Calculated properties

amorphous indium gallium oxide with an atomic In:Ga ratio of 1:2, O atom (bonded to 3 Ga; 2.60 Å from the defect) at an O vacancy holding two H (charge +2; as one H on metal and a hydroxyl; the missing O was bonded to 2 In and 1 Ga; nearest metals Ga at 1.9 Å, In at 2.3 Å, In at 2.4 Å, In at 3.4 Å and Ga at 3.5 Å) by HSE06 on r2SCAN geometries (remark: such values missed their lab check; a learned potential made the glass; includes a lasting rearrangement of the glass) → quadrupole coupling C_Q of ¹⁷O 4.93 MHz